Simulation summary

Task: estimate the HSE result for InCuTeS (space group No. 160).
Answer: calculated band gap with spin-orbit coupling 0.00 eV

Q: What does r²SCAN give for YPt2Ag (space group I4/mmm)?
A: The calculated band gap with spin-orbit coupling is 0.00 eV.

Q: What does HSE give for SnY4GeTe2 (space group No. 119)?
A: The calculated band gap with spin-orbit coupling is 0.00 eV.

Q: What does r²SCAN give for MoNb3Ta (space group No. 2)?
A: The calculated band gap with spin-orbit coupling is 0.00 eV.